Computed values

Task: estimate the r2SCAN+rVV10 result for La12PdBi6Se5 in C2/m.
Answer: volume 32.1 Å³/atom

Task: estimate the DFT (PBEsol) result for Pd4Ga3Sn in P2_1.
Answer: formation energy -0.63 eV/atom

Task: estimate the DFT (r2SCAN) result for MnNi in I41/amd.
Answer: density 7.94 g/cm³, energy above competing phases 81 meV/atom, cohesive energy 4.15 eV/atom and states at Fermi level 0.46 per eV per atom

Q: What does band alignment in G0W0 (on r2SCAN's bands) give for a SrSi(BO3)2(10-14) slab in R-3?
A: The ionisation energy by G0W0 at the most stable face is 9.22 eV and the electron affinity by G0W0 at the most stable face is 0.17 eV.

Q: What does r2SCAN+U give for TiSnVO6 in P42nm?
A: The formation energy is -2.55 eV/atom.

Task: estimate the DFT (r2SCAN) result for an iron monoaluminide(10-11) slab in R-3m.
Answer: surface energy 1.87 J/m2

Task: estimate the LDA against the same mixture relaxed again result for Sr5PtBi3 in P6_3/mcm (compare: mixture).
Answer: energy in LDA above the mixture of its competing phases 46 meV per atom

Q: What does DFT (r2SCAN) give for Ti2Ni3Si in P6_3/mmc?
A: The shear modulus is 108 GPa and the Young's modulus is 275 GPa.

Task: estimate the r2SCAN+rVV10 result for GaC2H6TeCl in P1.
Answer: density 2.76 g/cm³, energy above competing phases 27 meV/atom and cohesive energy 3.68 eV/atom

Q: What does r2SCAN+rVV10 give for Ba6Mg2Sb2Te5 in R-3m?
A: The formation energy is -1.72 eV/atom.

Q: What does DFT (r2SCAN) give for a Pd7PtIn2Al2(210) slab in Pm?
A: The surface energy is 1.36 J/m2.

Task: estimate the r2SCAN+rVV10 result for a MoTeSe(0001) slab in P-3m1.
Answer: ionization energy 5.71 eV

Q: What does r2SCAN+U give for La7Ni8InO16(O2)8 in P1?
A: The volume is 12.7 Å³/atom.

Q: What does DFT (r2SCAN) give for a LaPtCu4(110) slab in F-43m?
A: The surface energy is 1.22 J/m2.

Task: estimate the DFT (r2SCAN) result for Hf5Os8Ga5 in Cmmm (remark: with spin-orbit coupling).
Answer: energy above competing phases 37 meV/atom

Q: What does DFT (r2SCAN) give for CsSmS2 in R-3m (remark: 4f moments left out)?
A: The net magnetic moment is 0.00 μB/atom.

Q: What does r2SCANh give for Sr7Ag7CuCd(AsO4)8 in Cm?
A: The theoretical band gap with spin-orbit coupling is 1.79 eV, the density is 5.41 g/cm³ and the energy above competing phases is 49 meV/atom.

Task: estimate the G₀W₀@r2SCAN (with r2SCAN's spin-orbit coupling added) result for Na4HgTe2 in P4/mmm.
Answer: theoretical least direct gap by G0W0 with spin-orbit coupling 1.80 eV and theoretical excess of the least direct gap over the band gap by G0W0 with spin-orbit coupling 0.00 eV

Task: estimate the DFT (r2SCAN) result for the (310) surface of Hf2TaOs in Fm-3m.
Answer: surface energy 2.14 J/m2

Q: What does DFT (r2SCAN) give for Li2Ca2Mg2Sn2Te7 in R-3m?
A: The volume is 29.0 Å³/atom.

Task: estimate the DFT (r2SCAN) result for Co3Ni2BeGe3 in P3m1.
Answer: largest atomic moment 1.62 μB, magnetisation 0.00 T, size of the spin polarisation at Fermi level 0.00 % and lead of parallel spins over the best other order -5 meV per magnetic atom

Q: What does DFT (r2SCAN) give for Zr3InC2Bi in P2_1/m?
A: The density is 7.89 g/cm³, the cohesive energy is 6.05 eV/atom and the states at Fermi level is 0.244 per eV per atom.

Task: estimate the r2SCAN+rVV10 result for Si2C2O3F6 in P321.
Answer: volume 14.3 Å³/atom

Q: What does the study of a defect in DD-RSH-CAM (with r2SCAN+rVV10's lattice and size correction) give for a vacant As site (Va_As) in In3AlAs4 in P-43m?
A: The defect's acceptor level by DD-RSH-CAM, above the valence-band top is 1.01 eV, the distance of the anion vacancy's deepest level from a band edge, by DD-RSH-CAM is 0.13 eV and the defect's donor level by DD-RSH-CAM, below the conduction-band bottom is 0.13 eV.